{"formula": "Mg3ZnAl3Ge2", "sg": "P-62m", "xc": "r2SCAN meta-GGA", "volume [Å³ per atom]": 18}